Simulation summary

tetragonal Hf0.5Zr0.5O2 (P42/nmc), in-plane cell vectors of the polar phase's (101) plane scaled by +2% biaxial strain, own orientation of lowest energy, one special quasi-random Hf16Zr16O64 cell
functional: HSE06 on r2SCAN+rVV10 geometries
remark: the same calculation in r2SCAN+rVV10 missed its lab check; the tetragonal cell is distorted, and is tetragonal only on average
ΔE vs. polar Pca21 film: 37.3 meV per formula unit

monoclinic (P21/c) HfO2 with Ba on 6.25% of the cation sites and compensating vacancies on 3.12% of the O sites, clamped to the polar phase's (001) plane at 0% biaxial strain, in its own lowest orientation, one quasi-random Hf30Ba2O62 cell
functional: HSE06 on r2SCAN+rVV10 geometries
remark: not checked against measurements
ΔE vs. polar Pca21 film: 2.6 meV per formula unit

antipolar orthorhombic (Pbca) Hf0.5Zr0.5O2 doped with 6.25 cat.% Lu, charge-compensated by oxygen vacancies on 1.56% of the O sites, in-plane cell vectors of the polar phase's (001) plane scaled by +2% biaxial strain, own orientation of lowest energy, one special quasi-random Hf15Zr15Lu2O63 cell
functional: r2SCAN+rVV10
remark: not checked against measurements
ΔE vs. polar Pca21 film: -23.7 meV per formula unit

polar orthorhombic (Pca21) Hf0.5Zr0.5O2 with Ba on 3.12% of the cation sites and compensating vacancies on 1.56% of the O sites, in-plane cell vectors of the polar phase's (001) plane scaled by +2% biaxial strain, own orientation of lowest energy, one special quasi-random Zr16Hf15BaO63 cell
functional: r2SCAN
remark: not checked against measurements
ΔE vs. polar Pca21 film: -15.5 meV per formula unit

monoclinic P21/c Hf0.5Zr0.5O2 doped with 12.5% Ce on the cation sites, in-plane cell vectors of the polar phase's (001) plane scaled by 0% biaxial strain, own orientation of lowest energy, one special quasi-random Hf14Zr14Ce4O64 cell
functional: r2SCAN
remark: not checked against measurements
ΔE vs. polar Pca21 film: -19.0 meV per formula unit

O-deficient orthorhombic Pca2_1 ZrO2 with uncompensated vacancies on 3.12% of the O sites, clamping: polar-phase (111) plane at 0% biaxial strain, orientation: lowest in energy for this phase, cell: Zr32O62
functional: HSE06 on r2SCAN+rVV10 geometries
remark: not checked against measurements
ΔE vs. polar Pca21 film: 0.0 meV per formula unit

Mg-doped monoclinic HfO2 (P21/c) with Mg on 6.25% of cation sites and charge-compensating vacancies on 3.12% of O sites, in-plane cell vectors of the polar phase's (111) plane scaled by -2% biaxial strain, own orientation of lowest energy, one special quasi-random Hf30Mg2O62 cell
functional: r2SCAN
remark: not checked against measurements; the monoclinic phase is strongly distorted
ΔE vs. polar Pca21 film: -17.2 meV per formula unit

tetragonal (P42/nmc) HfO2 with Ca on 6.25% of the cation sites and compensating vacancies on 3.12% of the O sites, clamped to the polar phase's (111) plane at -2% biaxial strain, in its own lowest orientation, one quasi-random Hf30Ca2O62 cell
functional: HSE06 on r2SCAN+rVV10 geometries
remark: the same calculation in r2SCAN+rVV10 missed its lab check; the tetragonal cell is distorted, and is tetragonal only on average
ΔE vs. polar Pca21 film: -45.9 meV per formula unit

monoclinic (P21/c) ZrO2 with Nd on 6.25% of the cation sites and compensating vacancies on 1.56% of the O sites, clamped to the polar phase's (111) plane at +2% biaxial strain, in its own lowest orientation, one quasi-random Zr30Nd2O63 cell
functional: r2SCAN
remark: not checked against measurements
ΔE vs. polar Pca21 film: -4.8 meV per formula unit

antipolar orthorhombic (Pbca) HfO2 doped with 6.25 cat.% Y, charge-compensated by oxygen vacancies on 1.56% of the O sites, in-plane cell vectors of the polar phase's (111) plane scaled by -3% biaxial strain, own orientation of lowest energy, one special quasi-random Hf30Y2O63 cell
functional: LDA
remark: not checked against measurements
ΔE vs. polar Pca21 film: -11.7 meV per formula unit

polar orthorhombic (Pca21) HfO2 with Sc on 6.25% of the cation sites and compensating vacancies on 1.56% of the O sites, in-plane cell vectors of the polar phase's (001) plane scaled by 0% biaxial strain, own orientation of lowest energy, one special quasi-random Hf30Sc2O63 cell
functional: PBEsol
remark: not checked against measurements
ΔE vs. polar Pca21 film: 0.0 meV per formula unit

Er-doped monoclinic Hf0.5Zr0.5O2 (P21/c) with Er on 6.25% of cation sites and charge-compensating vacancies on 1.56% of O sites, in-plane cell vectors of the polar phase's (001) plane scaled by -2% biaxial strain, own orientation of lowest energy, one special quasi-random Hf15Zr15Er2O63 cell
functional: PBEsol
remark: not checked against measurements
ΔE vs. polar Pca21 film: -30.5 meV per formula unit

tetragonal (P42/nmc) ZrO2 with La on 12.5% of the cation sites and compensating vacancies on 3.12% of the O sites, clamped to the polar phase's (001) plane at +2% biaxial strain, in its own lowest orientation, one quasi-random Zr28La4O62 cell
functional: PBEsol
remark: the same calculation in r2SCAN+rVV10 missed its lab check; the polar phase is strongly distorted; the tetragonal cell is distorted, and is tetragonal only on average
ΔE vs. polar Pca21 film: -28.9 meV per formula unit

antipolar orthorhombic (Pbca) ZrO2 doped with 6.25 cat.% La, charge-compensated by oxygen vacancies on 1.56% of the O sites, in-plane cell vectors of the polar phase's (111) plane scaled by -1% biaxial strain, own orientation of lowest energy, one special quasi-random Zr30La2O63 cell
functional: LDA
remark: not checked against measurements
ΔE vs. polar Pca21 film: -5.3 meV per formula unit

antipolar orthorhombic (Pbca) Hf0.5Zr0.5O2 doped with 3.12 cat.% Zn, charge-compensated by oxygen vacancies on 1.56% of the O sites, in-plane cell vectors of the polar phase's (001) plane scaled by 0% biaxial strain, own orientation of lowest energy, one special quasi-random Zr16Hf15ZnO63 cell
functional: r2SCAN+rVV10
remark: not checked against measurements
ΔE vs. polar Pca21 film: -10.8 meV per formula unit

polar orthorhombic (Pca21) ZrO2 with Gd on 12.5% of the cation sites and compensating vacancies on 3.12% of the O sites, clamped to the polar phase's (111) plane at +2% biaxial strain, in its own lowest orientation, one quasi-random Zr28Gd4O62 cell
functional: HSE06 on r2SCAN+rVV10 geometries
remark: not checked against measurements; the polar phase is strongly distorted; a more distorted form of the stress-free polar phase is lower; the best-oriented polar phase is strongly distorted
ΔE vs. polar Pca21 film: 0.0 meV per formula unit